Computed values

GaSb/In0.375Al0.625As0.5625Sb0.4375 on GaSb(001) / HSE06 + spin-orbit coupling / Ec(In₀.₃₇₅Al₀.₆₂₅As₀.₅₆₂₅Sb₀.₄₃₇₅) - Ec(GaSb) 0.025 eV / Ev(GaSb) - Ev(In₀.₃₇₅Al₀.₆₂₅As₀.₅₆₂₅Sb₀.₄₃₇₅) 0.517 eV / calculated band gap Eg of GaSb 0.589 eV / calculated band gap Eg of In₀.₃₇₅Al₀.₆₂₅As₀.₅₆₂₅Sb₀.₄₃₇₅ 1.132 eV
R-3c LaCuO3(10-14) on Pn-3m SiC2N4(110) / r²SCAN+rVV10 / smallest cross-interface atomic separation 1.60 Å / interfacial dipole 0.01 eV
CaCrO₄(101) with a BaMgF₄(010) overlayer / r²SCAN+rVV10 with HSE06 band edges / Ev(BaMgF₄) - Ev(CaCrO₄) -2.06 eV / Ec(BaMgF₄) - Ec(CaCrO₄) 3.84 eV
crystalline TiWC2 on amorphous ZrO2 / r2SCAN (remark: a learned potential made the glass) / vacuum work function of the separated metal slab 3.790 eV / unrelaxed W_sep 1.534 J/m2
C-doped CoSi₂/Si(001) interface with a half-filled Co plane (C on Si site), incorporated dose: 1.69x10^14 at/cm2 / HSE06 (remark: another sort of site lies lower; a lone dopant may differ; an idealized interface; the same calculation in r2SCAN failed its lab check) / Schottky barrier height for electrons 0.80 eV / barrier height for hole injection from the contact 0.36 eV
Al deposited on β-Ga₂O₃(001) / r²SCAN with HSE06 band edges (remark: this method failed its lab check) / n-type SBH -0.05 eV / p-type SBH 4.23 eV
NbAu₂(10-10) contact on SnSe(100) [Pnma] / r²SCAN+rVV10 with HSE06 band edges (remark: this method failed a lab check: a barrier's change between two metals on one substrate) / n-type SBH -0.17 eV / p-type SBH 1.15 eV
boron replacing silicon at the interface between NiSi(212) and Si(001), incorporated dose: 1.69x10^14 at/cm2 / r2SCAN (remark: the contact is strongly strained; an idealized interface; this method failed its lab check) / E(impurity at interface) − E(impurity in bulk Si) -0.46 eV / E(solute at interface) − E(solute in bulk NiSi) -0.92 eV / solute partitioning energy from silicon into NiSi 0.46 eV
HfMo2 on AlN(000-1) / r²SCAN with HSE06 band edges (remark: this method failed its lab check) / n-type SBH 1.32 eV / p-type SBH 4.29 eV
Ag₂BaSnS₄(001) on top of PbSe(100) / r²SCAN+rVV10 / work of separation W_sep 0.36 J/m2 / smallest cross-interface atomic separation 2.97 Å / interfacial dipole 0.19 eV
Pt₃Sn deposited on β-Ga₂O₃(100) / r2SCAN / interfacial energy 1.69 J/m2
InGaP (In content 87.5%)/InAlP (In content 68.75%) heterostructure (substrate: InP(001)) / HSE06 + spin-orbit coupling / Ec(In₀.₆₈₇₅Al₀.₃₁₂₅P) - Ec(In₀.₈₇₅Ga₀.₁₂₅P) 0.409 eV / Ev(In₀.₈₇₅Ga₀.₁₂₅P) - Ev(In₀.₆₈₇₅Al₀.₃₁₂₅P) 0.080 eV / calculated band gap Eg of In₀.₈₇₅Ga₀.₁₂₅P 1.345 eV / calculated band gap Eg of In₀.₆₈₇₅Al₀.₃₁₂₅P 1.835 eV